Computed values

Q: What does PBEsol on r2SCAN geometries give for shear displacement of 1/6[11-2] across the (111) slip plane in Pt (Fm-3m, #225) (remark: not checked against measurements)?
A: The unstable stacking fault energy γ_usf with relaxation only normal to the slip plane is 332 mJ/m² and the generalized stacking fault energy (GSFE) at the end of the slip path, relaxed only normal to the fault plane is 323 mJ/m².

Task: estimate the PBEsol on r2SCAN geometries result for glide by [001] on the (110) slip plane of TiO₂ (P4₂/mnm, #136) (interlayer distance across the slip plane: 0.71 Å) (remark: not checked against measurements).
Answer: γ_usf, relaxed parallel as well as perpendicular to the slip plane 1135 mJ/m²

Task: estimate the PBEsol on r2SCAN geometries result for glide by [001] on the (110) slip plane of CuPd (Pm-3m, #221) (remark: not checked against measurements; the true top may lie between two points).
Answer: γ_usf, relaxed parallel as well as perpendicular to the slip plane 470 mJ/m²

Q: What does LDA on r2SCAN geometries give for shear displacement of 1/2[1-10] across the (111) slip plane in Ru (Fm-3m, #225) (remark: not checked against measurements)?
A: The unstable stacking fault energy γ_usf with relaxation only normal to the slip plane is 1321 mJ/m².

Q: What does HSE06 on r2SCAN geometries give for shear displacement of 1/6[11-2] across the (111) slip plane in GaAs (F-43m, #216) (glide-set slip) (remark: not checked against measurements)?
A: The unstable stacking fault energy γ_usf with relaxation only normal to the slip plane is 1341 mJ/m² and the generalized stacking fault energy (GSFE) at the end of the slip path, relaxed only normal to the fault plane is 40.7 mJ/m².

Task: estimate the LDA on r2SCAN geometries result for shear displacement of 1/2[1-10] across the (111) slip plane in C (Fd-3m, #227) (shuffle set, normal strain of −3% (negative = compressive), energies as enthalpies at that constant normal stress) (remark: not checked against measurements).
Answer: unstable stacking fault energy γ_usf with relaxation only normal to the slip plane 11080 mJ/m²

Q: What does LDA on r2SCAN geometries give for glide by [001] on the (100) slip plane of IrAl (Pm-3m, #221) (remark: not checked against measurements)?
A: The unstable stacking fault energy γ_usf with relaxation only normal to the slip plane is 1522 mJ/m².

Q: What does r2SCAN give for shear displacement of 1/3[2-1-10] across the (0001) slip plane in Zr (P6₃/mmc, #194) (remark: not checked against measurements; the true top may lie between two points)?
A: The γ_usf, relaxed parallel as well as perpendicular to the slip plane is 356 mJ/m² and the normalized displacement at the GSFE curve maximum, with sideways relaxation also allowed is 0.67.

Task: estimate the RPBE on r2SCAN geometries result for slip by 1/2[1-11] on (110) in RhAl (Pm-3m) (under 3% tensile strain along the plane's normal, counting the work against that constant stress) (remark: not checked against measurements; the energy rises all the way to the end).
Answer: unstable stacking fault energy γ_usf with relaxation only normal to the slip plane 774 mJ/m²

Task: estimate the RPBE on r2SCAN geometries result for shear displacement of 1/3[2-1-10] across the (01-11) slip plane in HfB₂ (P6/mmm, #191) (interlayer distance across the slip plane: 1.43 Å) (remark: not checked against measurements).
Answer: unstable stacking fault energy γ_usf with relaxation only normal to the slip plane 3870 mJ/m²

Task: estimate the PBEsol on r2SCAN geometries result for slip by 1/6[11-2] on (111) in ZnTe (F-43m) (in the glide set, under 3% tensile strain along the plane's normal, counting the work against that constant stress) (remark: not checked against measurements).
Answer: unstable stacking fault energy γ_usf with relaxation only normal to the slip plane 579 mJ/m² and generalized stacking fault energy (GSFE) at the end of the slip path, relaxed only normal to the fault plane 19.2 mJ/m²

Task: estimate the LDA on r2SCAN geometries result for shear displacement of 1/3[-12-10] across the (10-10) slip plane in BN (P6₃mc, #186) (interlayer distance across the slip plane: 1.47 Å) (remark: not checked against measurements).
Answer: unstable stacking fault energy γ_usf with relaxation only normal to the slip plane 6244 mJ/m²